Calculated properties

Q: What does vdW-DF-C09 give for neutral Sn on the Au site (next to 5 In and 3 Sb) in Au4In3Sn3Sb2 (Cm) (36-site supercell)?
A: The density of electronic states g(E) within roughly 0.4 eV on either side of the Fermi level is 0.417 states/eV per atom.

Task: estimate the mBEEF result for As incorporated on the Se sublattice (site 6 of 6) in TiMo2Se6 (P3m1) (1-in-24 replacement).
Answer: density of electronic states g(E) within roughly 0.4 eV on either side of the Fermi level 0.291 states/eV per atom

Task: estimate the OFR2 result for Co8CN3 (C2/m).
Answer: density of electronic states g(E) within roughly 0.4 eV on either side of the Fermi level 0.914 states/eV per atom

Q: What does DFT (r2SCAN) give for a neutral vacant Si site in V6AuSi (Pm-3) (32-site supercell)?
A: The density of electronic states g(E) within roughly 0.4 eV on either side of the Fermi level is 1.157 states/eV per atom, the net magnetic moment of the simulation cell (spin only) is 0.000 μ_B and the largest local magnetic moment (spin contribution) is 0.000 μ_B.

Q: What does r2SCAN+SOC give for a neutral Al-on-B antisite in Ru4Al3B2 (P4/mmm) (36-atom cell)?
A: The density of electronic states g(E) within roughly 0.4 eV on either side of the Fermi level is 0.268 states/eV per atom.

Q: What does DFT (r2SCAN) give for Cu incorporated on the Au sublattice in CaLaAuZn (F-43m) (1-in-8 replacement)?
A: The density of electronic states g(E) within roughly 0.4 eV on either side of the Fermi level is 0.653 states/eV per atom.

Task: estimate the MS0 result for Pb substituting for Ga in Mg2Rh5GaB2 (P4/mbm) (1 in 4).
Answer: density of electronic states g(E) within roughly 0.4 eV on either side of the Fermi level 0.243 states/eV per atom

Task: estimate the AM05 result for neutral Cu on the Ag site in Ti3AgCu4 (Pmm2) (32-site supercell).
Answer: density of electronic states g(E) within roughly 0.4 eV on either side of the Fermi level 0.819 states/eV per atom

Task: estimate the r2SCAN+SOC result for B incorporated on the Ge sublattice (site 2 of 4) in SnGe5 (C222_1) (1-in-20 replacement).
Answer: density of electronic states g(E) within roughly 0.4 eV on either side of the Fermi level 0.154 states/eV per atom

Task: estimate the hybrid DFT (HSE06) result for W incorporated on the Sn sublattice (5-fold site) in ZrSnS3Se (P1) (1-in-4 replacement).
Answer: density of electronic states g(E) within roughly 0.4 eV on either side of the Fermi level 0.093 states/eV per atom

Q: What does OFR2 give for Hf3Nb3TiC7 (Cm)?
A: The density of electronic states g(E) within roughly 0.4 eV on either side of the Fermi level is 0.259 states/eV per atom.

Task: estimate the DFT (r2SCAN) result for rock-salt HfC (Fm-3m).
Answer: density of electronic states g(E) within roughly 0.4 eV on either side of the Fermi level 0.130 states/eV per atom

Task: estimate the DFT (PBEsol) result for CdPtSi (Pnma).
Answer: density of electronic states g(E) within roughly 0.4 eV on either side of the Fermi level 0.306 states/eV per atom

Task: estimate the DFT (PBEsol) result for Mg4Ag4Zn7Ga (C2/m) (close pair).
Answer: density of electronic states g(E) within roughly 0.4 eV on either side of the Fermi level 0.288 states/eV per atom

Task: estimate the DFT (r2SCAN) result for neutral Al on the Ti site in Ti2MoAl (P4/mmm) (32-site supercell).
Answer: density of electronic states g(E) within roughly 0.4 eV on either side of the Fermi level 0.672 states/eV per atom

Task: estimate the HSEsol result for Ir2CoNiAl4 (P4/mmm).
Answer: density of electronic states g(E) within roughly 0.4 eV on either side of the Fermi level 0.198 states/eV per atom, spin polarization near EF 30.32 % and largest local magnetic moment (spin contribution) 1.343 μ_B

Task: estimate the DFT (r2SCAN) result for neutral Pt on the Al site (5-fold site) in SrPtAl6 (P4/mmm) (32-site supercell).
Answer: density of electronic states g(E) within roughly 0.4 eV on either side of the Fermi level 0.305 states/eV per atom

Task: estimate the DFT (r2SCAN) result for a neutral Sc vacancy in Sc2HfB6 (P6/mmm) (27-atom cell).
Answer: density of electronic states g(E) within roughly 0.4 eV on either side of the Fermi level 0.218 states/eV per atom

Q: What does BEEF-vdW give for Mn8Co10NiPd (I4/mmm)?
A: The density of electronic states g(E) within roughly 0.4 eV on either side of the Fermi level is 1.075 states/eV per atom, the spin polarization near EF is 27.60 % and the largest local magnetic moment (spin contribution) is 2.794 μ_B.

Q: What does r2SCAN+SOC give for CaAu10Ag2 (P-1) (remark: doubtful)?
A: The density of electronic states g(E) within roughly 0.4 eV on either side of the Fermi level is 0.250 states/eV per atom.

Task: estimate the BEEF-vdW result for Ni3InSn2 (P6/mmm).
Answer: density of electronic states g(E) within roughly 0.4 eV on either side of the Fermi level 0.464 states/eV per atom

Q: What does AM05 give for HfNi2As2 (P-3m1)?
A: The density of electronic states g(E) within roughly 0.4 eV on either side of the Fermi level is 0.623 states/eV per atom.

Q: What does HISS give for Ca2CdAg (P4/mmm)?
A: The density of electronic states g(E) within roughly 0.4 eV on either side of the Fermi level is 0.604 states/eV per atom and the ΔE_mix vs. Pm-3m CaAg and Pm-3m CaCd is 21.65 meV/atom.

Task: estimate the MS-PBEl result for Sn incorporated on the Si sublattice in BaAu3Si (P2_1/m) (1-in-6 replacement).
Answer: density of electronic states g(E) within roughly 0.4 eV on either side of the Fermi level 0.363 states/eV per atom